Calculated properties

Crystal  System  Theory  Closest bonding distance of adsorbate O to surface Re [Å]
OH adsorbed on the bare (0001) facet of Re  undissociated, 0.95 molecules/nm²  rev-vdW-DF2  2.16